Calculated properties

| crystal | symmetry | theory | remark | result |
|---|---|---|---|---|
| NaCd2AlSe4 | I-42m | r2SCAN+rVV10 | - | m_e* 0.18 m₀ |
| CaMnFeC2 | I-4m2 | DFT (r2SCAN) | - | electric field gradient V_zz at Ca -2.57 ×10²¹ V/m²; asymmetry parameter of the electric field gradient at Ca 0.00; magnitude of the Ca quadrupole coupling constant 2.54 MHz; highest-frequency Ca NQR line 0.544 MHz; electric field gradient V_zz at Mn 5.85 ×10²¹ V/m²; asymmetry parameter of the electric field gradient at Mn 0.00 |
| FeNiPt3 | C2/c | r2SCAN + spin-orbit coupling | - | magnetocrystalline anisotropy energy per unit volume 1.79 MJ/m³; magnetic anisotropy ΔE 0.39 meV per magnetic atom; anisotropy field 5.2 T; magnetic hardness parameter 1.72; theoretical maximum energy product 151 kJ/m³; spin magnetization μ₀M 0.87 T |
| Sc₂Zr₃Ni₂ | #12 | DFT (r2SCAN) | metallic, and in good metals electrons carry most of the heat | Pugh ratio (K/G) 2.72; v_l 4.92 km s⁻¹; transverse speed of sound 2.44 km s⁻¹; mean sound velocity v_m 2.74 km s⁻¹; T_D 302 K; lower limit of lattice thermal conductivity 0.75 W/(m·K) |
| LaRhSi₂ | #166 | DFT (r2SCAN) | - | DOS at the Fermi level 0.40 per eV per atom |
| Ba₁₂Zn₆In | #204 | DFT (r2SCAN) | - | K_0 14 GPa |
| K₂LiLaBr₆ | #14 | r2SCAN+rVV10 | - | electric field gradient V_zz at K -0.73 ×10²¹ V/m²; asymmetry parameter of the electric field gradient at K 0.32; magnitude of the K quadrupole coupling constant 1.06 MHz; highest-frequency K NQR line 0.541 MHz; electric field gradient V_zz at Li -0.017 ×10²¹ V/m²; asymmetry parameter of the electric field gradient at Li 0.99 |
| VCu₂Zn₃ | #123 | DFT (r2SCAN) | - | imaginary part of the dielectric constant due to interband transitions at 3 eV 15; imaginary part of the dielectric constant due to interband transitions at 5 eV 7.0 |
| Y₅Ir₂ | #15 | DFT (r2SCAN) | - | ρλ product along the least favorable axis 40.8 ×10⁻¹⁶ Ω m² |
| TlIn2AcBr6 | R3 | r2SCAN+rVV10 | - | density of states effective mass for electrons 4.9 m₀; N_c at 300 K 2.7e+20 per cm³; energy distance from the lowest conduction band to the next 0.20 eV; hole effective mass m_h* 2.0 m₀; density-of-states mass m_d* for holes 1.7 m₀; N_V (300 K) 5.4e+19 per cm³ |
| C16H16Cl2N4 | P-1 | r2SCAN+rVV10 shifted to the HSE06 gap | - | direct absorption edge (α = 1 μm⁻¹) 3.68 eV; calculated energy difference ΔE (absorption onset minus band gap) 0.00 eV; direct absorption edge (α = 10 μm⁻¹) 3.72 eV; direct absorption coefficient at 589 nm 0.00 per μm; photovoltaic efficiency limit of a 0.5 μm film from direct optical transitions 0.6 % |
| RuRhAl₂ | #225 | DFT (r2SCAN) | - | average Bader volume per Ru atom 21.7 Å³; average Bader volume per Rh atom 21.1 Å³; average Bader volume per Al atom 4.9 Å³ |